Relaxed structures from a DFT study of Si on Ga's site next to Si on Ga's site in GaP (F-43m)

They can include metastable forms, forms that only their symmetry keeps from distorting, and reference structures, such as a clean host or a free molecule. Many lattices were held, and may come from another functional. Learned potentials proposed many of the starting structures, and made any amorphous part.

A supercell with the defect (106 Ga, 108 P and 2 Si atoms), relaxed in r2SCAN:
216
Lattice="0 0 16.3558 0 16.3559 0 -16.3559 0 0" pbc="T T T"
Ga -5.456 0.002 -0.002
Ga -2.743 2.722 0.033
Ga -13.613 2.794 0.045
Ga -5.453 5.444 0.002
Ga -0.004 5.468 0.005
Ga -13.629 8.18 0.002
Ga -8.163 8.185 -0.001
Ga -2.731 8.184 0.004
Ga -13.577 13.548 0.025
Ga -2.662 13.696 0.01
P -1.228 15.152 1.226
P -9.566 1.356 1.346
P -4.052 12.306 1.348
P -14.994 1.376 1.356
P -4.098 1.357 1.375
P -12.25 4.137 1.398
P -6.823 4.082 1.361
P -1.366 4.094 1.366
P -14.995 6.824 1.37
P -9.53 6.824 1.361
P -4.092 6.813 1.362
P -12.264 9.545 1.36
P -1.366 9.544 1.366
P -6.797 9.557 1.357
P -15 12.257 1.371
P -9.538 12.265 1.358
P -12.272 14.974 1.368
P -6.82 14.994 1.357
Ga -8.188 -0.001 2.716
Ga -10.903 2.729 2.727
Ga -5.459 2.726 2.731
Ga -0.033 2.723 2.745
Ga -13.633 5.476 2.747
Ga -8.177 5.453 2.726
Ga -2.731 5.454 2.731
Ga -10.902 8.181 2.725
Ga -5.448 8.184 2.724
Ga -0.004 8.183 2.731
Ga -13.629 10.897 2.734
Ga -8.171 10.908 2.722
Ga -2.721 10.924 2.721
Ga -10.896 13.618 2.732
Ga -5.44 13.639 2.716
Ga -0.011 13.696 2.662
Ga -13.637 16.334 2.732
Ga -2.677 16.345 2.677
P -12.276 1.362 4.076
P -6.822 1.359 4.086
P -1.376 1.357 4.099
P -14.993 4.081 4.082
P -9.538 4.087 4.091
P -4.092 4.088 4.092
P -12.263 6.827 4.104
P -6.812 6.818 4.086
P -1.363 6.812 4.092
P -14.994 9.539 4.097
P -9.535 9.543 4.085
P -4.081 9.551 4.081
P -12.267 12.264 4.093
P -6.804 12.273 4.079
P -1.348 12.307 4.052
P -14.999 14.989 4.09
P -9.541 14.992 4.088
P -4.06 15.004 4.06
Ga -5.435 -0.001 5.435
Ga -2.724 8.184 5.448
Ga -16.354 10.931 5.432
Ga -5.448 10.908 5.447
Ga -8.17 13.631 5.447
Ga -2.717 13.639 5.44
Ga -10.909 16.353 5.45
Ga -16.354 0.002 5.456
Ga -13.632 2.722 5.453
Ga -8.178 2.723 5.456
Ga -2.731 2.726 5.46
Ga -10.904 5.449 5.456
Ga -0.002 5.444 5.453
Ga -5.453 5.454 5.453
Ga -13.629 8.181 5.468
Ga -8.176 8.179 5.451
Ga -10.899 10.901 5.453
Ga -13.628 13.63 5.455
P -14.99 1.36 6.819
P -9.544 1.359 6.814
P -4.086 1.359 6.822
P -12.266 4.079 6.819
P -6.815 4.088 6.815
P -1.361 4.082 6.824
P -14.991 6.8 6.82
P -9.539 6.813 6.814
P -4.086 6.818 6.812
P -12.265 9.546 6.822
P -6.81 9.542 6.81
P -1.357 9.556 6.797
P -14.991 12.271 6.816
P -9.534 12.267 6.808
P -4.08 12.273 6.803
P -12.267 14.993 6.818
P -6.804 14.997 6.804
P -1.357 14.994 6.82
Ga -13.631 -0.001 8.19
Ga -2.715 -0.001 8.188
Ga -16.351 2.718 8.188
Ga -10.908 2.711 8.188
Ga -5.456 2.723 8.178
Ga -13.63 5.434 8.191
Ga -8.179 5.449 8.179
Ga -2.726 5.453 8.177
Ga -16.354 8.184 8.162
Ga -10.903 8.176 8.178
Ga -5.451 8.179 8.176
Ga -13.622 10.915 8.185
Ga -8.175 10.904 8.175
Ga -2.723 10.907 8.17
Ga -16.346 13.636 8.187
Ga -10.896 13.626 8.18
Ga -5.448 13.63 8.169
Ga -8.178 16.347 8.178
P -6.814 1.359 9.543
P -9.541 4.082 9.541
P -4.092 4.087 9.538
P -12.267 6.809 9.541
P -6.815 6.814 9.539
P -1.361 6.824 9.53
P -14.989 9.536 9.529
P -9.538 9.538 9.537
P -4.085 9.543 9.535
P -12.265 12.276 9.545
P -6.809 12.267 9.534
P -1.359 12.265 9.537
P -9.542 14.992 9.541
P -4.088 14.992 9.541
P -12.252 1.336 9.558
P -1.345 1.355 9.567
P -14.989 4.063 9.57
P -14.971 14.977 9.558
Ga -13.596 2.698 10.923
Ga -8.188 2.711 10.908
Ga -2.727 2.729 10.902
Ga -10.902 5.449 10.901
Ga -5.457 5.449 10.904
Ga -16.354 5.464 10.895
Ga -13.626 8.18 10.901
Ga -8.179 8.176 10.903
Ga -2.725 8.181 10.901
Ga -16.346 10.899 10.893
Ga -10.896 10.912 10.896
Ga -5.454 10.901 10.899
Ga -8.181 13.626 10.896
Ga -2.733 13.618 10.895
Ga -16.342 16.317 10.919
Ga -5.45 16.353 10.909
Ga -13.546 13.686 10.957
Ga -10.956 16.268 10.956
P -1.398 4.136 12.25
P -14.961 12.256 12.233
P -9.557 1.336 12.251
P -15.021 1.37 12.324
P -4.076 1.362 12.276
P -12.273 4.095 12.274
P -6.819 4.079 12.266
P -14.993 6.82 12.264
P -9.541 6.809 12.267
P -4.104 6.828 12.263
P -12.26 9.542 12.259
P -6.822 9.545 12.264
P -1.361 9.545 12.263
P -9.547 12.276 12.265
P -4.093 12.263 12.266
P -6.818 14.993 12.267
P -1.368 14.972 12.272
P -12.388 15.113 12.384
Ga -10.959 13.688 13.545
Ga -8.189 -0.001 13.631
Ga -10.92 2.699 13.597
Ga -5.453 2.723 13.631
Ga -0.045 2.793 13.612
Ga -8.191 5.434 13.63
Ga -13.637 5.462 13.637
Ga -2.746 5.476 13.633
Ga -10.901 8.18 13.626
Ga -5.468 8.181 13.629
Ga -0.002 8.18 13.628
Ga -13.627 10.899 13.627
Ga -8.185 10.915 13.622
Ga -2.735 10.897 13.628
Ga -0.026 13.541 13.575
Ga -5.455 13.63 13.627
Ga -2.732 16.332 13.637
Si -14.295 0.534 14.3
P -12.321 1.375 15.023
P -6.819 1.361 14.99
P -1.355 1.374 14.994
P -15.003 4.105 15.002
P -9.568 4.064 14.989
P -4.081 4.08 14.993
P -12.265 6.82 14.993
P -6.82 6.8 14.99
P -1.37 6.825 14.995
P -14.99 9.537 14.99
P -9.531 9.536 14.988
P -4.098 9.539 14.993
P -12.235 12.259 14.961
P -6.817 12.271 14.991
P -1.372 12.254 15
P -15.009 14.874 15.002
P -9.559 14.979 14.97
P -4.091 14.988 14.999
Si -16.077 0.221 16.08
Ga -10.895 10.9 16.346
Ga -8.188 13.636 16.345
Ga -10.918 16.319 16.343
Ga -8.187 2.718 16.351
Ga -10.895 5.464 16.354
Ga -16.353 10.895 16.353
Ga -5.432 10.932 16.354
